Calculated properties

Crystal, Symmetry, System, Theory, Result
Cu₅Sn, C2, 119Sn Mössbauer effect, r2SCAN, chemical isomer shift of tin relative to SnO₂ or CaSnO₃ 1.47 mm/s
La₂Ni₄SnSb₃, P-4m2, 119Sn Mössbauer effect, r2SCAN, chemical isomer shift of tin relative to SnO₂ or CaSnO₃ 1.87 mm/s; QS(Sn) 1.52 mm/s; tin electric field gradient (Vzz) -18.3 ×10²¹ V/m²; Sn-site field-gradient asymmetry parameter 0.00
TiNb₁₄Sn, P4/mmm, 119Sn Mössbauer effect, r2SCAN, chemical isomer shift of tin relative to SnO₂ or CaSnO₃ 1.42 mm/s; QS(Sn) 0.08 mm/s; tin electric field gradient (Vzz) -0.93 ×10²¹ V/m²; Sn-site field-gradient asymmetry parameter 0.00
SrIrSn, C2/m, 119Sn Mössbauer effect, r2SCAN, chemical isomer shift of tin relative to SnO₂ or CaSnO₃ 1.86 mm/s; QS(Sn) -1.81 mm/s; tin electric field gradient (Vzz) 20.5 ×10²¹ V/m²; Sn-site field-gradient asymmetry parameter 0.65
La₃SnO, C2/m, 119Sn Mössbauer effect, r2SCAN+rVV10, chemical isomer shift of tin relative to SnO₂ or CaSnO₃ 1.87 mm/s; QS(Sn) 0.67 mm/s; tin electric field gradient (Vzz) -8.03 ×10²¹ V/m²; Sn-site field-gradient asymmetry parameter 0.18
Ag₅AuSn, C2/c, 119Sn Mössbauer effect, r2SCAN, chemical isomer shift of tin relative to SnO₂ or CaSnO₃ 2.34 mm/s; QS(Sn) -1.46 mm/s; tin electric field gradient (Vzz) 17.4 ×10²¹ V/m²; Sn-site field-gradient asymmetry parameter 0.27
PbSnGeCl6, P42nm, 119Sn Mössbauer spectrum, r2SCAN+rVV10, chemical isomer shift of tin relative to SnO₂ or CaSnO₃ 4.35 mm/s; QS(Sn) -0.20 mm/s; tin electric field gradient (Vzz) 2.17 ×10²¹ V/m²; Sn-site field-gradient asymmetry parameter 0.85
Ti₅Sn, Cmmm, 119Sn Mössbauer effect, r2SCAN, chemical isomer shift of tin relative to SnO₂ or CaSnO₃ 1.54 mm/s; QS(Sn) -0.25 mm/s; tin electric field gradient (Vzz) 3.04 ×10²¹ V/m²; Sn-site field-gradient asymmetry parameter 0.02
NiAlSn, F-43m, 119Sn Mössbauer effect, r2SCAN, chemical isomer shift of tin relative to SnO₂ or CaSnO₃ 1.54 mm/s; QS(Sn) 0.00 mm/s
Sc₃Ru₂PdSn₃, P-62m, 119Sn Mössbauer effect, r2SCAN, chemical isomer shift of tin relative to SnO₂ or CaSnO₃ 1.69 mm/s; QS(Sn) -1.49 mm/s; tin electric field gradient (Vzz) 16.5 ×10²¹ V/m²; Sn-site field-gradient asymmetry parameter 0.76
K2NaSnAs2, Ibam, 119Sn Mössbauer spectrum, r2SCAN+rVV10, chemical isomer shift of tin relative to SnO₂ or CaSnO₃ 2.68 mm/s; QS(Sn) -0.12 mm/s; tin electric field gradient (Vzz) 1.44 ×10²¹ V/m²; Sn-site field-gradient asymmetry parameter 0.47
La₂Rh₂Sn, C2/c, 119Sn Mössbauer effect, r2SCAN, chemical isomer shift of tin relative to SnO₂ or CaSnO₃ 1.72 mm/s; QS(Sn) -0.24 mm/s; tin electric field gradient (Vzz) 2.91 ×10²¹ V/m²; Sn-site field-gradient asymmetry parameter 0.28
Y₅Ru₄Sn, P4/mmm, 119Sn Mössbauer effect, r2SCAN, chemical isomer shift of tin relative to SnO₂ or CaSnO₃ 2.06 mm/s; QS(Sn) 0.99 mm/s; tin electric field gradient (Vzz) -12.0 ×10²¹ V/m²; Sn-site field-gradient asymmetry parameter 0.00
Sn₂TeI₂, R-3m, 119Sn Mössbauer effect, r2SCAN+rVV10, chemical isomer shift of tin relative to SnO₂ or CaSnO₃ 3.82 mm/s; QS(Sn) -0.06 mm/s; tin electric field gradient (Vzz) 0.71 ×10²¹ V/m²; Sn-site field-gradient asymmetry parameter 0.00
SrCrSn(PO4)3, R-3, 119Sn Mössbauer spectrum, r2SCAN, chemical isomer shift of tin relative to SnO₂ or CaSnO₃ -0.25 mm/s; QS(Sn) 0.11 mm/s; tin electric field gradient (Vzz) -1.28 ×10²¹ V/m²; Sn-site field-gradient asymmetry parameter 0.00
BaMgInSn₂, I-4m2, 119Sn Mössbauer effect, r2SCAN, chemical isomer shift of tin relative to SnO₂ or CaSnO₃ 2.21 mm/s; QS(Sn) 1.57 mm/s; tin electric field gradient (Vzz) -18.1 ×10²¹ V/m²; Sn-site field-gradient asymmetry parameter 0.53
Sc₄SnSbN₂, P-6m2, 119Sn Mössbauer effect, r2SCAN, chemical isomer shift of tin relative to SnO₂ or CaSnO₃ 2.13 mm/s; QS(Sn) 2.78 mm/s; tin electric field gradient (Vzz) -33.6 ×10²¹ V/m²; Sn-site field-gradient asymmetry parameter 0.00
ScHfSnC, P-3m1, 119Sn Mössbauer effect, r2SCAN, chemical isomer shift of tin relative to SnO₂ or CaSnO₃ 2.13 mm/s; QS(Sn) 2.69 mm/s; tin electric field gradient (Vzz) -32.5 ×10²¹ V/m²; Sn-site field-gradient asymmetry parameter 0.00
VZnSn₄, P4/mcc, 119Sn Mössbauer effect, r2SCAN, chemical isomer shift of tin relative to SnO₂ or CaSnO₃ 2.41 mm/s; QS(Sn) 1.56 mm/s; tin electric field gradient (Vzz) -17.7 ×10²¹ V/m²; Sn-site field-gradient asymmetry parameter 0.61
SnN2S2, C2/m, 119Sn Mössbauer spectrum, r2SCAN+rVV10, chemical isomer shift of tin relative to SnO₂ or CaSnO₃ 1.07 mm/s; QS(Sn) -0.07 mm/s; tin electric field gradient (Vzz) 0.85 ×10²¹ V/m²; Sn-site field-gradient asymmetry parameter 0.05
Sc₁₂Ni₆Sn, Im-3, 119Sn Mössbauer effect, r2SCAN, chemical isomer shift of tin relative to SnO₂ or CaSnO₃ 1.60 mm/s; QS(Sn) 0.00 mm/s
Mg₃Ga₂Sn, P4/mmm, 119Sn Mössbauer effect, r2SCAN, chemical isomer shift of tin relative to SnO₂ or CaSnO₃ 2.43 mm/s; QS(Sn) 0.68 mm/s; tin electric field gradient (Vzz) -8.21 ×10²¹ V/m²; Sn-site field-gradient asymmetry parameter 0.00
TiMn₄Sn, F-43m, 119Sn Mössbauer effect, r2SCAN, chemical isomer shift of tin relative to SnO₂ or CaSnO₃ 1.31 mm/s; QS(Sn) 0.16 mm/s; tin electric field gradient (Vzz) -1.90 ×10²¹ V/m²; Sn-site field-gradient asymmetry parameter 0.00
BeSn₂Br₆, C2/c, 119Sn Mössbauer effect, r2SCAN+rVV10, chemical isomer shift of tin relative to SnO₂ or CaSnO₃ 3.72 mm/s; QS(Sn) 1.23 mm/s; tin electric field gradient (Vzz) -14.4 ×10²¹ V/m²; Sn-site field-gradient asymmetry parameter 0.42